Simulation summary

Σ3 (111)[1-10] symmetric tilt grain boundary in CsCl-type IrAl, 0 K tensile test along the boundary normal without Poisson contraction, 32-site bicrystal, smallest width 4.2 Å, boundary separation 14 Å, cutoff energy 450 eV, strain referenced to the pristine bicrystal length, tensile positive / r²SCAN / normal stress σ at a strain of 0%: -0.1 GPa / normal stress σ at a strain of 3%: 10.0 GPa / normal stress σ at a strain of 6%: 17.4 GPa / normal stress σ at a strain of 9%: 22.9 GPa / normal stress σ at a strain of 12%: 26.8 GPa / normal stress σ at a strain of 15%: 29.2 GPa
Pb substituting for Cu at the Σ5 (210)[001] symmetric tilt grain boundary in fcc Cu, one Pb atom per 0.14 nm² of boundary, pulled along its normal at 0 K with the lateral lattice held, 30-site bicrystal 3.6 Å across at its narrowest with boundaries 12 Å apart, strain counted from the clean bicrystal's length, tension positive / PBEsol (remark: not fully relaxed) / normal stress σ at a strain of 23.25%: 6.2 GPa / normal stress σ at a strain of 24%: 7.1 GPa
Cd substituting for Al at the Σ5 (210)[001] symmetric tilt grain boundary in fcc Al, one Cd atom per 0.18 nm² of boundary, pulled along its normal at 0 K with the lateral lattice held, 32-site bicrystal 4.0 Å across at its narrowest with boundaries 15 Å apart, strain counted from the clean bicrystal's length, tension positive / PBEsol / normal stress σ at a strain of 0%: -2.0 GPa / normal stress σ at a strain of 3%: 1.3 GPa / normal stress σ at a strain of 6%: 3.9 GPa / normal stress σ at a strain of 9%: 5.7 GPa / normal stress σ at a strain of 12%: 7.2 GPa / normal stress σ at a strain of 15%: 8.1 GPa
Re substituting for Mo at the Σ9 (114)[1-10] symmetric tilt grain boundary in bcc Mo, one Re per 0.21 nm² of grain boundary, 0 K tensile test along the boundary normal without Poisson contraction, 36-site bicrystal, smallest width 4.5 Å, boundary separation 14 Å, strain referenced to the pristine bicrystal length, tensile positive / PBEsol / normal stress σ at a strain of 14.25%: 33.5 GPa
interstitial P at the Σ7 (321)[-111] symmetric tilt grain boundary in bcc W, one P atom per 0.38 nm² of boundary, pulled along its normal at 0 K with the lateral lattice held, 60-site bicrystal 5.5 Å across at its narrowest with boundaries 13 Å apart, strain counted from the clean bicrystal's length, tension positive / PBEsol (remark: not fully relaxed) / normal stress σ at a strain of 15.75%: 21.2 GPa / normal stress σ at a strain of 16.5%: 21.5 GPa / normal stress σ at a strain of 18%: 21.9 GPa
substitutionally Th-doped Σ5 (210)[001] symmetric tilt GB in fcc Ir, one Th per 0.17 nm² of grain boundary, 0 K tensile test along the boundary normal without Poisson contraction, 30-site bicrystal, smallest width 3.9 Å, boundary separation 13 Å, strain referenced to the pristine bicrystal length, tensile positive / PBEsol / normal stress σ at a strain of 0%: -29.6 GPa / normal stress σ at a strain of 3%: -11.8 GPa / normal stress σ at a strain of 6%: 2.2 GPa / normal stress σ at a strain of 9%: 12.7 GPa / normal stress σ at a strain of 12%: 19.9 GPa / normal stress σ at a strain of 15%: 24.1 GPa
Σ3 (111)[1-10] symmetric tilt grain boundary in fcc Rh, 0 K tensile test along the boundary normal without Poisson contraction, 12-site bicrystal, smallest width 2.7 Å, boundary separation 13 Å, cutoff energy 450 eV, strain referenced to the pristine bicrystal length, tensile positive / r²SCAN / normal stress σ at a strain of 14.25%: 38.5 GPa